{"compound": "hexagonal Ir₃Y₅", "space_group": "#193", "method": "r2SCAN", "total magnetic moment per atom [μB per atom]": 0.0}
{"compound": "CuAu-ordered InGaSb2", "space_group": "P-4m2", "method": "r2SCAN+rVV10", "total magnetic moment per atom [μB per atom]": 0.0}
{"compound": "Bi2TeO6", "space_group": "C2/c", "method": "HSE06", "total magnetic moment per atom [μB per atom]": 0.0}
{"compound": "tetragonal Au₂Lu", "space_group": "#139", "method": "r2SCAN", "total magnetic moment per atom [μB per atom]": 0.0}
{"compound": "Ga15AlN16", "space_group": "Im-3m", "method": "r2SCANh", "total magnetic moment per atom [μB per atom]": 0.0}
{"compound": "β-NiZn", "space_group": "Pm-3m", "method": "r2SCAN", "total magnetic moment per atom [μB per atom]": 0.1}
{"compound": "orthorhombic Sn₄In₂NiLu₂", "space_group": "#65", "method": "PBEsol", "total magnetic moment per atom [μB per atom]": 0.0}
{"compound": "Tl3GeF7", "space_group": "P4/mbm", "method": "r2SCAN", "total magnetic moment per atom [μB per atom]": 0.0}
{"compound": "cubic Ga₇InAs₈", "space_group": "#216", "method": "HSE06", "total magnetic moment per atom [μB per atom]": 0.0}
{"compound": "orthorhombic Hf₄CaSr₂₃O₃₂", "space_group": "#65", "method": "r2SCAN", "total magnetic moment per atom [μB per atom]": 0.0}
{"compound": "tetragonal AlGaZnS₄", "space_group": "#82", "method": "r2SCAN+rVV10", "total magnetic moment per atom [μB per atom]": 0.0}
{"compound": "orthorhombic V₂₀Si₄C₇As", "space_group": "#35", "method": "r2SCAN", "total magnetic moment per atom [μB per atom]": 0.0}